{"formula": "fluoro-tremolite Ca2Mg5Si8O22F2", "case": "(100) slab, terminated by 2 O over 5 O, 4 Si and 4 O, from the bulk band edges", "xc": "hybrid DFT (HSE06)", "EA [eV]": 3.3}
{"formula": "La2GeAt2", "sg": "P-3m1", "xc": "r²SCAN+rVV10", "single-layer ionisation potential [eV]": 4.90, "electron affinity (EA) of a single layer [eV]": 4.30, "layer thickness z_max − z_min from atomic coordinates [angstrom]": 7.71, "monolayer strain on release from the crystal [%]": 0.0, "center-to-center distance between adjacent layers in the bulk [angstrom]": 11.17, "closest interlayer contact distance [angstrom]": 4.32}